scalar-relativistic r2SCAN predicts that an isolated system of one neutral bromine atom and one neutral tellurium atom (most stable electronic state found within the spin-unrestricted approach) has a net number of unpaired electrons at 0.3 Å of 3, a net number of unpaired electrons at 0.35 Å of 3, a net number of unpaired electrons at 0.4 Å of 3, a net number of unpaired electrons at 0.45 Å of 3, a net number of unpaired electrons at 0.5 Å of 5 and a net number of unpaired electrons at 0.6 Å of 5.
scalar-relativistic r2SCAN predicts that an isolated system of one neutral aluminum atom and one neutral bismuth atom (most stable electronic state found within the spin-unrestricted approach) has a net number of unpaired electrons at 0.25 Å of 2, a net number of unpaired electrons at 0.3 Å of 2, a net number of unpaired electrons at 0.35 Å of 2, a net number of unpaired electrons at 0.4 Å of 2, a net number of unpaired electrons at 0.45 Å of 2 and a net number of unpaired electrons at 0.5 Å of 2.
scalar-relativistic r2SCAN predicts that an isolated system of one neutral palladium atom and one neutral indium atom (most stable electronic state found within the spin-unrestricted approach) has a net number of unpaired electrons at 0.35 Å of 5, a net number of unpaired electrons at 0.4 Å of 3, a net number of unpaired electrons at 0.45 Å of 3, a net number of unpaired electrons at 0.5 Å of 7, a net number of unpaired electrons at 0.6 Å of 1 and a net number of unpaired electrons at 0.7 Å of 1.
scalar-relativistic CCSD(T) gives an isolated system of one neutral cesium atom and one neutral hafnium atom (most stable electronic state found within the spin-unrestricted approach) (remark: unlike r2SCAN's) a net number of unpaired electrons at 1.3 Å of 1 and a net number of unpaired electrons at 1.4 Å of 3.
scalar-relativistic CCSD(T) predicts that an isolated system of one neutral technetium atom and one neutral iodine atom (most stable electronic state found within the spin-unrestricted approach) (remark: less sure, as one determinant describes the pair poorly; unlike r2SCAN's) has a net number of unpaired electrons at 2.4 Å of 4.
scalar-relativistic CCSD(T) predicts that an isolated system of one neutral potassium atom and one neutral yttrium atom (most stable electronic state found within the spin-unrestricted approach) (remark: unlike r2SCAN's) has a net number of unpaired electrons at 0.6 Å of 0.00, a net number of unpaired electrons at 1 Å of 0.00, a net number of unpaired electrons at 1.2 Å of 2 and a net number of unpaired electrons at 1.3 Å of 2.
scalar-relativistic r2SCAN predicts that an isolated system of one neutral sulfur atom and one neutral tungsten atom (most stable electronic state found within the spin-unrestricted approach) has a net number of unpaired electrons at 0.6 Å of 0.00, a net number of unpaired electrons at 0.7 Å of 2, a net number of unpaired electrons at 0.8 Å of 0.00, a net number of unpaired electrons at 0.9 Å of 0.00, a net number of unpaired electrons at 1 Å of 0.00 and a net number of unpaired electrons at 1.1 Å of 0.00.
scalar-relativistic r2SCAN gives an isolated system of one neutral magnesium atom and one neutral ruthenium atom (most stable electronic state found within the spin-unrestricted approach) a net number of unpaired electrons at 2.2 Å of 2 and a net number of unpaired electrons at 2.4 Å of 4.
scalar-relativistic r2SCAN predicts that an isolated pair of neutral Ag and W atoms (lowest electronic state found, spin-unrestricted) (remark: spin-contaminated, so the true ground state's may differ) has a net number of unpaired electrons at 0.4 Å of 1 and a net number of unpaired electrons at 0.7 Å of 3.
scalar-relativistic r2SCAN predicts that an isolated system of one neutral beryllium atom and one neutral yttrium atom (most stable electronic state found within the spin-unrestricted approach) has a net number of unpaired electrons at 0.35 Å of 1, a net number of unpaired electrons at 0.4 Å of 1, a net number of unpaired electrons at 0.45 Å of 1, a net number of unpaired electrons at 0.5 Å of 1, a net number of unpaired electrons at 0.6 Å of 1 and a net number of unpaired electrons at 0.7 Å of 1.
scalar-relativistic r2SCAN predicts that an isolated system of one neutral oxygen atom and one neutral magnesium atom (most stable electronic state found within the spin-unrestricted approach) has a net number of unpaired electrons at 0.35 Å of 0.00, a net number of unpaired electrons at 0.4 Å of 0.00, a net number of unpaired electrons at 0.45 Å of 0.00, a net number of unpaired electrons at 0.5 Å of 0.00, a net number of unpaired electrons at 0.6 Å of 0.00 and a net number of unpaired electrons at 0.7 Å of 0.00.
scalar-relativistic MP2 gives an isolated system of one neutral sodium atom and one neutral iridium atom (most stable electronic state found within the spin-unrestricted approach) (remark: unlike r2SCAN's) a net number of unpaired electrons at 0.7 Å of 4, a net number of unpaired electrons at 0.8 Å of 4 and a net number of unpaired electrons at 0.9 Å of 2.
scalar-relativistic r2SCAN gives an isolated system of one neutral sodium atom and one neutral chlorine atom (most stable electronic state found within the spin-unrestricted approach) a net number of unpaired electrons at 1.4 Å of 0.00, a net number of unpaired electrons at 1.5 Å of 0.00, a net number of unpaired electrons at 1.6 Å of 0.00, a net number of unpaired electrons at 1.8 Å of 0.00 and a net number of unpaired electrons at 2 Å of 0.00.
scalar-relativistic r2SCAN gives an isolated pair of neutral S and Mo atoms (lowest electronic state found, spin-unrestricted) a net number of unpaired electrons at 0.2 Å of 2, a net number of unpaired electrons at 0.25 Å of 2, a net number of unpaired electrons at 0.3 Å of 2, a net number of unpaired electrons at 0.35 Å of 4, a net number of unpaired electrons at 0.4 Å of 0.00 and a net number of unpaired electrons at 0.45 Å of 0.00.
scalar-relativistic r2SCAN predicts that an isolated pair of neutral Al and Ag atoms (lowest electronic state found, spin-unrestricted) has a net number of unpaired electrons at 1.1 Å of 2, a net number of unpaired electrons at 1.2 Å of 2, a net number of unpaired electrons at 1.3 Å of 2, a net number of unpaired electrons at 1.4 Å of 2, a net number of unpaired electrons at 1.5 Å of 0.00 and a net number of unpaired electrons at 1.6 Å of 0.00.
scalar-relativistic LDA predicts that an isolated system of one neutral germanium atom and one neutral iodine atom (most stable electronic state found within the spin-unrestricted approach) (remark: unlike r2SCAN's) has a net number of unpaired electrons at 0.7 Å of 1.
scalar-relativistic Hartree-Fock predicts that an isolated system of one neutral rhodium atom and one neutral bismuth atom (most stable electronic state found within the spin-unrestricted approach) (remark: unlike r2SCAN's) has a net number of unpaired electrons at 0.6 Å of 2, a net number of unpaired electrons at 1.6 Å of 2, a net number of unpaired electrons at 1.8 Å of 4, a net number of unpaired electrons at 2 Å of 4 and a net number of unpaired electrons at 2.2 Å of 4.
scalar-relativistic r2SCAN predicts that an isolated system of one neutral tantalum atom and one neutral rhenium atom (most stable electronic state found within the spin-unrestricted approach) (remark: spin-contaminated, so the true ground state's may differ) has a net number of unpaired electrons at 0.8 Å of 0.00, a net number of unpaired electrons at 0.9 Å of 0.00, a net number of unpaired electrons at 1 Å of 0.00, a net number of unpaired electrons at 1.1 Å of 0.00, a net number of unpaired electrons at 1.2 Å of 0.00 and a net number of unpaired electrons at 1.3 Å of 0.00.
scalar-relativistic LDA gives an isolated system of one neutral zirconium atom and one neutral tantalum atom (most stable electronic state found within the spin-unrestricted approach) (remark: unlike r2SCAN's) a net number of unpaired electrons at 1.8 Å of 3 and a net number of unpaired electrons at 2 Å of 3.
scalar-relativistic r2SCAN gives an isolated system of one neutral potassium atom and one neutral cadmium atom (most stable electronic state found within the spin-unrestricted approach) a net number of unpaired electrons at 2.2 Å of 1, a net number of unpaired electrons at 2.4 Å of 1, a net number of unpaired electrons at 2.6 Å of 1, a net number of unpaired electrons at 2.8 Å of 1, a net number of unpaired electrons at 3 Å of 1 and a net number of unpaired electrons at 3.25 Å of 1.
scalar-relativistic MP2 gives an isolated system of one neutral sulfur atom and one neutral strontium atom (most stable electronic state found within the spin-unrestricted approach) (remark: unlike r2SCAN's) a net number of unpaired electrons at 1.2 Å of 0.00 and a net number of unpaired electrons at 1.4 Å of 0.00.
scalar-relativistic r2SCAN gives an isolated system of one neutral iridium atom and one neutral thallium atom (most stable electronic state found within the spin-unrestricted approach) (remark: spin-contaminated, so the true ground state's may differ) a net number of unpaired electrons at 0.45 Å of 0.00.
scalar-relativistic r2SCAN predicts that an isolated system of one neutral xenon atom and one neutral tungsten atom (most stable electronic state found within the spin-unrestricted approach) (remark: spin-contaminated, so the true ground state's may differ) has a net number of unpaired electrons at 0.45 Å of 0.00 and a net number of unpaired electrons at 0.6 Å of 0.00.
scalar-relativistic r2SCAN gives an isolated system of one neutral zirconium atom and one neutral tellurium atom (most stable electronic state found within the spin-unrestricted approach) (remark: spin-contaminated, so the true ground state's may differ) a net number of unpaired electrons at 1.4 Å of 2.
scalar-relativistic MP2 predicts that an isolated system of one neutral boron atom and one neutral lanthanum atom (most stable electronic state found within the spin-unrestricted approach) (remark: unlike r2SCAN's) has a net number of unpaired electrons at 0.15 Å of 0.00 and a net number of unpaired electrons at 2 Å of 0.00.
scalar-relativistic r2SCAN predicts that an isolated system of one neutral chlorine atom and one neutral argon atom (most stable electronic state found within the spin-unrestricted approach) has a net number of unpaired electrons at 0.45 Å of 1, a net number of unpaired electrons at 0.5 Å of 1, a net number of unpaired electrons at 0.6 Å of 1, a net number of unpaired electrons at 0.7 Å of 3, a net number of unpaired electrons at 0.8 Å of 1 and a net number of unpaired electrons at 0.9 Å of 1.
scalar-relativistic Hartree-Fock gives an isolated system of one neutral neon atom and one neutral iron atom (most stable electronic state found within the spin-unrestricted approach) (remark: unlike r2SCAN's) a net number of unpaired electrons at 1.1 Å of 4 and a net number of unpaired electrons at 1.2 Å of 4.
scalar-relativistic r2SCAN gives the isolated neutral Al–Al diatomic system (most stable electronic state found within the spin-unrestricted approach) a net number of unpaired electrons at 1.1 Å of 2, a net number of unpaired electrons at 1.2 Å of 2, a net number of unpaired electrons at 1.3 Å of 2, a net number of unpaired electrons at 1.4 Å of 2, a net number of unpaired electrons at 1.5 Å of 2 and a net number of unpaired electrons at 1.6 Å of 2.
scalar-relativistic LDA predicts that an isolated system of one neutral technetium atom and one neutral bismuth atom (most stable electronic state found within the spin-unrestricted approach) (remark: unlike r2SCAN's) has a net number of unpaired electrons at 0.5 Å of 2, a net number of unpaired electrons at 1 Å of 0.00, a net number of unpaired electrons at 1.1 Å of 0.00, a net number of unpaired electrons at 1.2 Å of 0.00, a net number of unpaired electrons at 1.5 Å of 0.00 and a net number of unpaired electrons at 2.2 Å of 2.
scalar-relativistic r2SCAN predicts that an isolated pair of neutral C and Ba atoms (lowest electronic state found, spin-unrestricted) has a net number of unpaired electrons at 0.45 Å of 0.00, a net number of unpaired electrons at 0.5 Å of 0.00, a net number of unpaired electrons at 0.6 Å of 2, a net number of unpaired electrons at 0.7 Å of 0.00, a net number of unpaired electrons at 0.8 Å of 0.00 and a net number of unpaired electrons at 0.9 Å of 0.00.
scalar-relativistic MP2 gives an isolated pair of neutral Co and Rh atoms (lowest electronic state found, spin-unrestricted) (remark: unlike r2SCAN's) a net number of unpaired electrons at 1.5 Å of 0.00.
scalar-relativistic LDA predicts that an isolated system of one neutral technetium atom and one neutral palladium atom (most stable electronic state found within the spin-unrestricted approach) (remark: unlike r2SCAN's) has a net number of unpaired electrons at 1 Å of 1 and a net number of unpaired electrons at 1.6 Å of 1.